MgZnAl2Sb2Te2 (#4) by r2SCAN with the gap of HSE06, with independent particles → max. principal RI (λ = 633 nm) 3.15
HP-Bi2O3 (P31c) by r2SCAN with the gap of HSE06, with independent particles → max. principal RI (λ = 633 nm) 2.62
BaLaNb2O3N3 (#146) by r2SCAN with the gap of HSE06, with independent particles → max. principal RI (λ = 633 nm) 3.81